Simulation summary

niobium(IV) oxide in C2/m, No. 12, -1.2% biaxial strain in the (100) plane
functional: WC
density of states within about 0.4 eV of the Fermi energy: 0.316 states/eV per atom